Computed values

compound & space group & lab value & method & formation enthalpy [eV/atom] \\
\hline
BaHf2SnS6 (barium hafnium tin sulfide) & No. 31 & - & HSEsol & -1.6 \\
W2C & Pbcn & W2C (P-3m1): formation enthalpy = -26.4 kJ/mol, or -0.0912 eV/atom (298 K) & r²SCAN & 0.0 \\
Li3BO & No. 166 & - & r²SCAN & -1.3 \\
Ti2Co2SnSe (titanium cobalt tin selenide) & No. 115 & - & r²SCAN & -0.6 \\
LiCuO2 (lithium copper oxide) & No. 141 & - & r2SCAN+U & -1.2 \\
intermetallic SrCaSn & No. 216 & - & r²SCAN & -0.7 \\
Cs2Cd5SnSe8 (cesium cadmium tin selenide) & No. 111 & - & r2SCAN+rVV10 & -0.7 \\
Sc2ZrTiN4 (scandium zirconium titanium nitride) & No. 166 & - & r²SCAN & -2.1 \\
ScIn(BO3)2 & No. 148 & - & r²SCAN & -2.8 \\
Ca2OBr2 & Pnma & - & r²SCAN & -2.7 \\
Ti3P2Se & No. 194 & - & r²SCAN & -1.3 \\
Al2SnTe4 (aluminum tin telluride) & No. 79 & - & r²SCAN & -0.4 \\